Crystal	Space group	Case	Method	Remark	Result
Hf3Pd5	No. 123	-	DFT (LDA)	-	near-Fermi-level density of states (DOS, window half-width ≈ 0.2 eV) 0.501 states/eV per atom
Ta3Zr2Fe2	C2/m	+2.4% biaxial strain in the (001) plane, other dimensions held	SCAN+rVV10	-	near-Fermi-level density of states (DOS, window half-width ≈ 0.2 eV) 0.935 states/eV per atom
Ag3InSnBi	No. 146	-	DFT-PBEsol	doubtful	near-Fermi-level density of states (DOS, window half-width ≈ 0.2 eV) 0.305 states/eV per atom
Ca2MgHgAs4	I-4m2	-	DFT-r2SCAN	-	near-Fermi-level density of states (DOS, window half-width ≈ 0.2 eV) 0.164 states/eV per atom
HfTa2VC3	No. 160	-	OFR2	-	near-Fermi-level density of states (DOS, window half-width ≈ 0.2 eV) 0.642 states/eV per atom
CaYLi2Sn2	No. 164	-	r2SCAN+D3(BJ)	-	near-Fermi-level density of states (DOS, window half-width ≈ 0.2 eV) 0.419 states/eV per atom
ZrFeCo4	No. 216	-1.2% equibiaxial strain in (001)	DFT-HSE06	-	near-Fermi-level density of states (DOS, window half-width ≈ 0.2 eV) 0.450 states/eV per atom; electron spin polarization in an energy window around EF -15.45 %; largest local spin magnetic moment μ_spin 3.290 μ_B
La3ZnO	No. 221	-	MVS	-	near-Fermi-level density of states (DOS, window half-width ≈ 0.2 eV) 0.675 states/eV per atom
Ge9Sn	No. 82	+1.6% equibiaxial strain in (001), other strain components zero	DFT-r2SCAN	-	near-Fermi-level density of states (DOS, window half-width ≈ 0.2 eV) 0.007 states/eV per atom; E_strained − E_unstrained 5.098 meV atom⁻¹; average in-plane stress (tensile positive) 2.325 GPa
FeZn6	Fm-3m	+3% biaxial strain in the (111) plane	DFT-PBEsol	-	near-Fermi-level density of states (DOS, window half-width ≈ 0.2 eV) 0.286 states/eV per atom; electron spin polarization in an energy window around EF 38.14 %; largest local spin magnetic moment μ_spin 1.446 μ_B; magnetocrystalline anisotropy energy E_MCA (positive favors an easy axis) 0.002 meV atom⁻¹; volumetric magnetocrystalline anisotropy Kmc (positive for easy axis, negative for easy plane) 0.020 MJ/m³; orbital magnetic moment μL of the most magnetic species 0.036 μ_B
MoSi3C4	No. 38	6 GPa	M06-SX	-	near-Fermi-level density of states (DOS, window half-width ≈ 0.2 eV) 0.088 states/eV per atom
RuFe2Al3	No. 123	-	DFT (LDA)	-	near-Fermi-level density of states (DOS, window half-width ≈ 0.2 eV) 1.003 states/eV per atom; electron spin polarization in an energy window around EF -37.61 %; largest local spin magnetic moment μ_spin 0.633 μ_B
RuNi2Cu3	No. 6	-	DFT-PBEsol	-	near-Fermi-level density of states (DOS, window half-width ≈ 0.2 eV) 1.052 states/eV per atom
Mn2PtPdNi4	No. 25	-	DFT-r2SCAN	-	near-Fermi-level density of states (DOS, window half-width ≈ 0.2 eV) 0.539 states/eV per atom; electron spin polarization in an energy window around EF -34.95 %; largest local spin magnetic moment μ_spin 3.832 μ_B
WTa5Ag2	No. 115	-	MS2	-	near-Fermi-level density of states (DOS, window half-width ≈ 0.2 eV) 1.405 states/eV per atom
MnFe4Al3	No. 123	ε_[001] = +1%, uniaxial	DFT-r2SCAN	doubtful: it relaxed to a cell whose proportions differ from the given one's by over 8%	near-Fermi-level density of states (DOS, window half-width ≈ 0.2 eV) 0.709 states/eV per atom; electron spin polarization in an energy window around EF -44.87 %; largest local spin magnetic moment μ_spin 3.212 μ_B; orbital magnetic moment μL of the most magnetic species 0.012 μ_B; E_strained − E_unstrained 8.351 meV atom⁻¹; uniaxial stress σ (positive in tension) 5.186 GPa